Calculated properties

## anticotunnite magnesium silicide, under 8 GPa
SOGGA results
DOS near EF (about ±0.4 eV): 0.222 states/eV per atom

## CrIn2S2Se2 (Imma), alternating spin-up and spin-down (110) planes
DFT (PBEsol) results
DOS near EF (about ±0.4 eV): 0.368 states/eV per atom
maximum spin magnetic moment on a single atom: 2.907 μB
total energy with respect to the ferromagnetically initialized calculation: 72.06 meV per Cr atom